Calculated properties

Formula, Space group, System, Theory, Result
Mo3VFeMgO14, "P21, #4", -, "r2SCAN+U, with HSE06's ε∞", maximum phonon frequency ω_max at Γ (with NAC) 1051 cm-1
Na2Pd6P, Fm-3m, (211) surface, DFT (r2SCAN), electron work function 4.10 eV
RhTi3C2, "P63/mmc, #194", -, anisotropic Eliashberg theory in r2SCAN, r2SCAN superconducting critical temperature from the anisotropic Eliashberg equations with any spin–orbit coupling (SOC) correction applied 0.0 K
Ruddlesden-Popper Ti3Ca4O10(001) slab, -, -, DFT (r2SCAN), ionization energy 4.57 eV